Simulation summary

formula; symmetry; system; method; remark; result
freestanding HfO2 membrane with (001) faces and 8 cation layers, derived from the polar oIII polymorph (Pca2_1); -; P ∥ c, 1×2 cell, 1 O²⁻ moved (P− face → P+ face) per 52 Å²; r2SCAN+rVV10; "not checked against measurements; the k-mesh can miss a band edge"; electron affinity (polarization's negative face) 3.72 eV
cadmium(II) telluride (CdTe); -; Pd(Cd) center, spin-polarized, total moment 2 μB at charge state 0 and 1 μB at charge state -1; HISS; such values missed their lab check; "vertical emission energy if radiative (electron capture at charge 0) 0.87 eV; vertical photoionization energy (electron release from charge -1) 1.31 eV; vertical emission energy if radiative (hole capture at charge -1) 0.54 eV; vertical photoionization energy (hole release from charge 0) 0.97 eV"
4H-carborundum; No. 186; Sc(Si)-B(Si) complex, most stable geometry for each charge state; DD-r2SCAN; not checked against measurements; "lowest principal value of the elastic dipole (positive if it expands the crystal) (charge -1, Fermi level at the valence band top) 0.8 eV; middle principal value of the elastic dipole (positive if it expands the crystal) (charge -1, Fermi level at the valence band top) 5.0 eV; highest principal value of the elastic dipole (positive if it expands the crystal) (charge -1, Fermi level at the valence band top) 5.8 eV"
wurtzite-phase Al0.67Sc0.33N(0001) layer between two molybdenum (110) contacts held at the same potential; -; 8 cation planes thick, ordered alloy with zigzag chains of the rarer cation, bcc Mo strained to fit the film, abrupt single-domain model, with Sc in place of all the outermost cations at its top interface, at the top electrode; TASK on r2SCAN+rVV10 geometries; "the same calculation in r2SCAN+rVV10 missed its lab check; carriers spilled into the film in r2SCAN+rVV10, so barriers and fields reflect a pinned band edge, not the interface; includes any change in the interface's bonding"; change in the electron barrier on polarization switching (pointing away from the electrode minus toward it) -3.10 eV
α-cristobalite SiO2(101) with 4.9 single silanols per nm²; -; "etch step (*O)SiF3 + HCl(g) + NH3(g) → *OH + NH3(g) + SiClF3(g) (HCl breaking the last Si-O back bond, with NH3 as the proton's relay; once the site has reacted with 2 HF), 1.63 nm² cell"; r2SCAN+rVV10; the saddle covers only a later part of the step; zero-point correction to the transition-state energy (relative to the separated reactants) 0.20 eV
single Nb atom on freestanding monolayer 1H-MoSe2 with one Mo and its six coordinating Se atoms removed; -; -; rev-vdW-DF2 on r2SCAN+rVV10 geometries; "the same calculation in r2SCAN+rVV10 missed its lab check; includes a lasting relaxation of the sheet; the empty opening is metastable"; "binding energy (at its deepest site, against the free atom, positive if bound) 8.91 eV; energy relative to the free atom (at the transition state for passing through) -8.28 eV; energy relative to an adatom on the pristine sheet (at its deepest site) -6.44 eV; energy relative to an adatom on the pristine sheet (at the transition state for passing through) -5.82 eV"
zirconium atom replacing sulfur in a free-standing 2H-MoS2 monolayer; -; -; DFT-HSE06; -; "most stable charge with Fermi level in mid gap 0.00 e; highest stable charge 1 e; lowest stable charge 0.00 e"
oxidation of the Si-Ge bond in the SiGe cluster model SiF3-Ge(SiH3)3 by aqueous peracetic acid; -; multistep oxidation in 1 M etchant with 3 extra explicit solvent waters; r2SCAN-D4/SMD//B3LYP-D4; "this method missed its lab check; ωB97M-V's barriers for Ge and SiGe are far above those from measured etch rates"; "Gibbs energy barrier at 25 °C (largest rise from the reactants or any minimum reached first) 34.5 kJ/mol; log10 of the Eyring rate per bond in s⁻¹ (25 °C, 1 mol/L of etchant) 6.8"
CH3CH2OH* → CH3CH2O* + H* on Ru(0001) already carrying 9.8 × 10¹⁴ CO/cm²; -; supercell area of 1.02 nm²; rev-vdW-DF2; the barrier may be too high, as the path starts above the reactants' lowest state; "O-H distance in the transition state (breaking bond) 1.38 Å; magnitude of the transition state's imaginary frequency (rigid slab) 1117 cm-1; net Bader charge on the adsorbate in the transition state -0.12 e; zero-point correction to the forward barrier -0.23 eV"
the reaction Al(dmap)* → Al* + dmap* on Al-terminated NiAl(100); -; dmap: 1-dimethylamino-2-propoxide; rev-vdW-DF2; this method puts whole depositions too far uphill; reaction energy (each species adsorbed separately) -0.33 eV
Ni2Al3; P-3m1; Ir migration by the vacancy mechanism, on Ni's site, paired with a vacancy of Ni, rich limits set by the pure elements or spontaneous vacancies, ignoring other compounds; DFT-r2SCAN; "this method missed its lab check; diffusion in real samples may be far faster"; "activation energy of diffusion with equilibrium vacancies (Ni-rich) 5.19 eV; activation energy of diffusion with equilibrium vacancies (Al-rich) 3.59 eV"
CuAu-type In0.5Ga0.5As; -; He(i) diffusion, an ordered alloy, path: the lowest for long-range travel within one plane, charge 0; DFT-r2SCAN; "a rival form or path lies close; not checked against measurements"; "migration volume (positive if pressure raises the barrier) 2.2 Å³; slope of the migration barrier with tensile biaxial strain in the (001) plane -10 meV/%; slope of the migration barrier with tensile strain under uniaxial stress along [100] of the tetragonal cell (minimum over orientations) -21 meV/%; slope of the migration barrier with tensile strain under uniaxial stress along [100] of the tetragonal cell (maximum over orientations) 11 meV/%"